First-principles data

crystal  case  theory  remark  quadrupole coupling C_Q of ¹⁷O [MHz]
amorphous InGaZnO₄ (a-InGaZnO₄)  O atom (bonded to 2 In, 1 Ga and 1 Zn; 3.59 Å from the defect) at an O vacancy (charge 0; the missing O was bonded to 3 In and 1 Zn; nearest metals In at 1.5 Å, In at 2.0 Å, In at 2.4 Å, Zn at 2.5 Å and Zn at 3.1 Å)  HSE06 on r2SCAN geometries  such values missed their lab check; a learned potential made the glass  -3.18